Computed values

Calculations on Y on the Ra site in RaSrHfSnO6 (space group F-43m) (1/4 substitution) with rSCAN yield a computed largest spacing between adjacent energy levels near the Fermi level of 4.394 eV and a computed electronic gap between occupied and empty levels of 0.000 eV.
Calculations on Ga$_{4}$Mn$_{2}$Y(101) surface (space group I4/mmm, tetragonal) (8.0 Å thick film) with r2SCAN meta-GGA yield a WF of 4.54 eV.
Calculations on Au4Mg2SiGeS6Se2 (space group Cm) with SG4 (remark: doubtful: it relaxed to a cell whose proportions differ from the given one's by over 8%) yield a V/N of 21.4 Å^3/atom.
With HSE06 hybrid DFT, we obtain for substitutional S on the Se site (S$_{\mathrm{Se}}$) (site 4 of 7) in ordered Pb$_{3}$SnSe$_{3.5}$Te$_{0.5}$ (space group Pm, monoclinic) (1/14 substitution) (remark: doubtful: it includes the strain energy of another functional's geometry) a substitutional energy of 0.19 eV.
Calculations on a neutral H interstitial defect (H$_{\mathrm{i}}$) in InAu$_{8}$ (space group C2/m, monoclinic) (In-rich case, periodic cell with 27 atoms) with DFT (PBEsol) yield an energy of formation of 0.76 eV.
Calculations on substitutional vanadium on the Mo site in Ni$_{5}$Mo (space group F$\bar{4}$3m, cubic) (doped with 25% vanadium) with WC yield a DOS near E$_{F}$ (about ±0.4 eV) of 1.008 states/eV per atom.
With r2SCAN+SOC, we obtain for Ga$_{2}$Au$_{2}$Y(100) surface (space group P4/nmm, tetragonal) (4.3 Å thick film) a computed E$_{g}$ of 0.00 eV.
Calculations on HgCdMgTe$_{3}$(010) surface (space group Cm, monoclinic) (9.2 Å thick film) with HSE06 hybrid DFT yield a computed E$_{g}$ of 2.19 eV.
Calculations on a neutral vanadium-on-Hf antisite defect (next to 12 Fe and 4 Hf) in Fe$_{8}$VHf$_{3}$ (space group R3m, rhombohedral) (supercell size: 36 atoms, reference: pure elements) with r2SCAN meta-GGA (remark: doubtful) yield an energy of formation of 0.90 eV.
Calculations on a two-dimensional structure of ordered In$_{0.875}$Ga$_{0.125}$Se (space group Cm, monoclinic) (layer count 2) with DFT-LDA yield a computed E$_{g}$ of 0.90 eV.
Calculations on NiPdY$_{4}$(001) surface (space group C2/c, monoclinic) (10.2 Å thick film) with GAM yield a WF of 2.94 eV.
With HSE06 hybrid DFT, we obtain for substitutional Mg on the Ca site (Mg$_{\mathrm{Ca}}$) in Pt$_{9}$Ca$_{2}$Sr (space group C2/m, monoclinic) (1/6 substitution) a substitutional energy of 1.17 eV.
Calculations on ordered Pb$_{2}$SnSTe$_{0.5}$Se$_{1.5}$ (space group Amm2, orthorhombic) with HSE06 hybrid DFT yield a theoretical density of 7.010 g/cm^3, an average distance from each atom to its closest neighbor of 2.839 angstrom, a unit cell dimension a of 6.112 angstrom, a b-axis lattice constant of 6.116 angstrom, a lattice constant c of 18.95 angstrom and a Se–neighbour distance averaged over the 6 closest atoms of 3.133 angstrom.
With MACE-MPA-0 (machine-learned potential), we obtain for the (110) surface of Ti4TaRu5 (space group P4/mmm) (6.5 Å film) a γ$_{surf}$ of 2.30 J/m².
With HISS, we obtain for Ag$_{2}$MgGeSe$_{4}$(100) surface (space group I$\bar{4}$, tetragonal) (5.9 Å thick film) an electron affinity (EA) of 3.46 eV.
Calculations on a neutral Ga vacancy (next to 3 P and 1 S) in In2Ga3P3S3 (space group Pm) (33-atom cell) with r2SCAN+D4 yield a computed electronic gap between occupied and empty levels of 0.000 eV.